DFT results

Calculations on rhombohedral Al5PAs4 in R3m with PBEsol yield an elastic stiffness constant C13 of 39.71 GPa, an elastic stiffness constant C33 of 145.7 GPa and an elastic stiffness constant C44 of 35.74 GPa.
Calculations on monoclinic AgAlSeTe in Cc with PBE yield a cell volume per atom of 28.2 A^3/atom.
With PBEsol, we obtain for TaNbAs2 in Imm2 a shear modulus (VRH average) of 97.86 GPa, a Young's modulus (Voigt–Reuss–Hill average) of 249.5 GPa, a VRH Poisson's ratio of 0.275, a polycrystalline longitudinal elastic wave velocity v_l of 5.537 km/s, a polycrystalline shear wave velocity of 3.086 km/s and a θ_D^el of 396.9 K.
With PBEsol, we obtain for the (10-10) surface of BaSr2O3 in P-3m1 (9.6 Å film) a surface energy σ of 1.32 J/m^2.
With r2SCAN, we obtain for a neutral Th-site vacancy (V_Th) in hexagonal ThCu2H2 in P6/mmm (30-atom cell, from the pure elements) a defect formation enthalpy ΔH_f of 4.50 eV.
With PBEsol, we obtain for a neutral Pd antisite on the Mg site (Pd_Mg) in AuCu3-type MgPd3 (32-atom cell, Pd-rich) a defect formation enthalpy ΔH_f of -0.25 eV.
With LDA, we obtain for a neutral interstitial O atom (O_i) in AlN (aluminium nitride) (36-atom cell) a calculated largest energy gap near the Fermi level of 4.054 eV and a calculated occupied-unoccupied gap of 4.054 eV. In experiments on undoped AlN (adamantine, P63mc), the band gap is 6.2 eV (300 K).
Calculations on a (0001) surface slab of Si3N4 (trisilicon tetranitride) (about 7 Å thick) with HSE06@PBE yield a valence band maximum below the vacuum level of 6.68 eV.